First-principles data

NbAgS<sub>3</sub> in Cmcm / r2SCAN meta-GGA / mean phonon frequency: 220 cm-1 / Debye temperature from the mean phonon frequency: 422 K / maximum phonon gap width Δω<sub>max</sub>: 0 cm-1 / zero-point vibrational energy: 40.9 meV/atom / c<sub>v</sub> at 298 K: 0.376 J g⁻¹ K⁻¹
RhTe<sub>6</sub>I<sub>3</sub> in R-3c / r2SCAN+rVV10 / rhodium phonon band centre: 179 cm-1 / tellurium phonon band centre: 112 cm-1 / iodine phonon band centre: 68 cm-1
BiRbTe<sub>2</sub> in R-3m / r2SCAN+rVV10 / rubidium phonon band centre: 73 cm-1 / bismuth phonon band centre: 67 cm-1 / tellurium phonon band centre: 87 cm-1
Bi<sub>2</sub>GdO<sub>4</sub>Br in P4/mmm / r2SCAN meta-GGA / gadolinium phonon band centre: 130 cm-1 / bismuth phonon band centre: 112 cm-1 / oxygen phonon band centre: 385 cm-1 / bromine phonon band centre: 83 cm-1
RuAgSr<sub>2</sub>O<sub>6</sub> in R3 / r2SCAN meta-GGA / mean phonon frequency: 271 cm-1 / Debye temperature from the mean phonon frequency: 519 K / maximum phonon gap width Δω<sub>max</sub>: 34 cm-1 / zero-point vibrational energy: 50.4 meV/atom / c<sub>v</sub> at 298 K: 0.438 J g⁻¹ K⁻¹
Cr<sub>2</sub>Ag<sub>2</sub>SbS<sub>6</sub> in C2/m / r2SCAN meta-GGA / silver phonon band centre: 80 cm-1 / chromium phonon band centre: 239 cm-1 / antimony phonon band centre: 132 cm-1 / sulfur phonon band centre: 261 cm-1
Fe<sub>2</sub>MnF<sub>6</sub> in P4<sub>2</sub>/mnm / r2SCAN+U / manganese phonon band centre: 201 cm-1 / iron phonon band centre: 214 cm-1 / fluorine phonon band centre: 272 cm-1
Zn2TiF8 in C2/m / r2SCAN meta-GGA / zinc phonon band centre: 177 cm-1 / titanium phonon band centre: 365 cm-1 / fluorine phonon band centre: 301 cm-1